At the PET-MAD-S 1.6 (machine-learned potential) level, TaNb₃Mo₂ (P3̄m1, no. 164) (applied [0001]–[11̄00] shear of +2.25%) shows an E(ε) − E(0) of 1.584 meV/atom and a τ_shear of 1.307 GPa.
According to PET-OMat-S (machine-learned potential), Cd₃PAs (Cmme, no. 67) has a V/N of 26 Å³ per atom.
According to rev-vdW-DF2, SnGe₃O₄ (Pm, no. 6) has a V/N of 17 Å³ per atom.
According to DFT-r2SCAN, CaPb₂ (P6₃/mmc, no. 194) (-2% equibiaxial strain in (0001)) has a unit-cell parameter a of 5.360 Å, a cell length c of 7.595 Å, a density of 7.987 g/cm^3, a mean nearest-neighbour distance of 3.260 Å, a min. Ca–1NN distance of 3.495 Å and a distance from calcium to the furthest atom in its first coordination sphere of 3.798 Å.
At the PBE+D3(BJ) level, MoSSe (P3̄m1, no. 164) shows a V/N of 18 Å³ per atom.
According to RPBE, an ultrathin sheet of MoReTe₄ has an electron work function of 4.3 eV.
At the MACE-MPA-0 (machine-learned potential) level, GaAlBi2 (P-4m2) (on the lattice of GaAlSb2) shows a minimum optical phonon frequency ω_min at the Γ point (imaginary modes negative) of 34.01 cm^-1.
As measured, Si3N4 (amorphous) has an electron mass of 0.5 m_e (film, approximate value). At the DFT-PBE level, willemite-II silicon nitride (+2.4% [001] uniaxial strain) (remark: doubtful: the k-points may have missed a band edge, or a crossing of bands) shows an electron effective mass of 0.79 m₀.